| formula | case | theory | remark | result |
|---|---|---|---|---|
| substrate-free HfO2 film 8 cation layers thick, cut parallel to the (110) plane of the monoclinic P21/c crystal | with 1 NH3 taken up on each face per 38 Å² cell | one-shot HSE06 on r²SCAN+rVV10 orbitals and geometries | not checked against measurements; the lowest empty level may be a vacuum state; sensitive to the arrangement of H; the k-mesh can miss a band edge | electron affinity (mean of both faces) 0.59 eV; theoretical band gap (counting any surface states) 4.95 eV |
| polar o-phase (Pca21) Hf0.5Zr0.5O2 (111) film with 5 layers of metal ions and vacuum on both sides | polar axis c, Hf and Zr in alternate planes, 1×2 cell, with 3 × (OH⁻ added on the positive face and H⁺ added on the negative face) per 91 Å² cell | r²SCAN+rVV10 | not checked against measurements; sensitive to the arrangement of H; the k-mesh can miss a band edge | electron affinity (from the bulk band edge, polarization's positive face) 2.05 eV; electron affinity (from the bulk band edge, polarization's negative face) 1.26 eV |
| polar o-phase (Pca21) ZrO2 (100) film with 6 layers of metal ions and vacuum on both sides | polar axis c, 2×1 cell, bare | HSE06 on r²SCAN+rVV10 geometries | not checked against measurements; the k-mesh can miss a band edge | electron affinity (from the bulk band edge, mean of both faces) 3.02 eV |